crystal & case & method & e²qQ/h for ⁶⁹Ga [MHz] & quadrupolar asymmetry parameter η$_Q$ & ∫(ρ↑ − ρ↓) dV over the atom's Voronoi cell [electrons] & s contribution to the site's PAW-sphere spin magnetisation [electrons] & p-orbital spin population in the atom's PAW sphere [electrons] & d contribution to the site's PAW-sphere spin magnetisation [electrons] \\
\hline
GaN (gallium(III) nitride) & Ga-on-N antisite, charge 0, spin 1, about C3v symmetry, nucleus: Ga with 4 N at 1.93 to 1.96 Å, 4.98 Å from the atom with the most spin, mean of 6 alike & DFT-HSE06 & -5.78 & 0.46 & 0.009 & 0.003 & 0.005 & 0.002 \\